DFT results

compound, symmetry, functional, volume [Å3/atom]
Ga2AsBi, I-42d, DFT (PBEsol), 27